First-principles data

Within HSE06+D3(BJ), a sheet of Sn1 Te2 (space group R-3m) (thickness 1 layer) is found to have a theoretical VBM–CBM gap of 0.0 eV.

Within vdW-DF-cx, a sheet of ordered W0.5Mo0.5S1.5Se0.5 (space group C2/m) (3-layer) (remark: doubtful) is found to have an EA of 4.1 eV.

Within PET-OMat-S (machine-learned potential), a neutral Ti vacancy (13-fold site) in Ti6CuGa2 (space group P-62m) (27-atom cell, from the pure elements) is found to have a formation energy E_f of 2.6 eV.

Within r²SCAN, Ir5 Nb4 V1(110) surface (space group P4/mmm) (t_film = 4.0 Å) is found to have a workfunction of 4.4 eV.

A (100) film of VRh8 (about 8 Å thick ({110} on the underlying cubic axes), with Ir for the outermost Rh) was studied in r²SCAN, where its workfunction equals 4.9 eV.

Within GGA-PBEsol, Co1 Ni2 Ru3(010) surface (space group Cm) (t_film = 5.2 Å) is found to have a mean nearest-neighbour distance of 2.415 angstrom, a geometric slab thickness excluding atomic radii of 3.724 angstrom and a separation of the closest pair of atoms of 2.395 angstrom.

Al1 F6 Ir1(10-10) surface (space group R-3) (t_film = 7.1 Å) was studied in HSE, where its VBM depth below vacuum equals 8.2 eV.

A Pb-on-Ga substitution in wurtz-stannite AgCd2GaS4 (sublattice concentration 1/4) was studied in optB86b-vdW, where its net spin magnetisation per cell equals 0.924 Bohr magnetons and its maximum site-projected spin moment equals 0.119 Bohr magnetons.

Within r²SCAN, the (100) surface of Ta4CS5 (space group C2/m) (14.6 Å film) is found to have a mean nearest-neighbour distance of 2.309 angstrom, a geometric slab thickness excluding atomic radii of 12.51 angstrom and a separation of the closest pair of atoms of 2.058 angstrom.

The (110) surface of In3Se4 (space group C2/m) (7.6 Å film) was studied in GGA-PBEsol, where its DOS near EF (about ±0.2 eV) equals 0.323 states/eV per atom.

Ir3 Y5 (space group Cc) was studied in r²SCAN, where its a-axis lattice constant equals 12.67 angstrom, its lattice constant b equals 11.02 angstrom and its lattice parameter c equals 6.265 angstrom.

Within G0W0+BSE, a sheet of Al1 B3 N2 P2 (space group Cm) (thickness 1 layer) is found to have a binding energy of the lowest zero-momentum exciton of 1.060 eV and an energy of the first bright exciton of 2.912 eV.

A Sb-on-Se substitution (next to 3 Cd and 1 Zn) in ordered Cd0.4Hg0.2Zn0.4Se (space group R3m) (sublattice concentration 1/20) was studied in GGA-PBEsol (remark: doubtful: the moment doesn't fit the electron count, so bands are partly filled on this k-mesh), where its net spin magnetisation per cell equals 0.630 Bohr magnetons and its maximum site-projected spin moment equals 0.147 Bohr magnetons.

As2 In3 P1(10-10) surface (space group P-3m1) (t_film = 6.8 Å) was studied in r²SCAN, where its workfunction equals 4.4 eV.

Within LDA, P1 Pd1 Sr1(100) surface (space group I4_1md) (t_film = 6.3 Å) is found to have a DOS near EF (about ±0.2 eV) of 0.705 states/eV per atom.

Zn substituting for Ga in D03 Fe3Ga (space group Fm-3m) (1 in 8) was studied in r²SCAN, where its DOS near EF (about ±0.4 eV) equals 0.732 states/eV per atom, its near-EF spin polarization equals -55.00 %, its net spin magnetisation per cell equals 61.81 Bohr magnetons and its maximum site-projected spin moment equals 2.783 Bohr magnetons.

Within r²SCAN, Nb3 O14 Sb1 Sr4 (space group Cm) is found to have an average volume per atom of 14 A^3/atom.

La4 N4 Pd1 Pt1 (space group Cmmm) was studied in vdW-DF3-opt1 (remark: doubtful: it includes the strain energy of another functional's geometry), where its La2PtN2–La2PdN2 mixing energy (I4/mmm endmembers as reference) equals -0.988 meV per atom.

Within HSE, D024 TiPd3 (space group P6_3/mmc) is found to have a DOS near EF (about ±0.4 eV) of 0.255 states/eV per atom.

Within HSE, the (110) surface of MgWRh2 (space group P4/mmm) (4.0 Å film) (remark: doubtful: it includes the strain energy of another functional's geometry) is found to have a surface energy of 2.3 J/m^2.

Within optPBE-vdW, Pd1 Ta1 (space group P4/nmm) is found to have a DOS near EF (about ±0.4 eV) of 0.676 states/eV per atom.

A neutral missing Te atom in Ge2 La5 Te1 (space group Fmmm) (32-site supercell) was studied in GGA-PBEsol, where its mean outward relaxation of the nearest neighbours around the defect equals -0.029 angstrom and its maximum atomic displacement in the host lattice equals 0.814 angstrom.

Within vdW-DF3-opt2, Ag1 Bi1 F4 (space group P4/mmm) is found to have an electron effective mass m* of 0.50 m_e.

Within SG4, Ga2 Pd1 Pt1 Zr2 (space group P-6m2) is found to have a DOS near EF (about ±0.4 eV) of 0.638 states/eV per atom.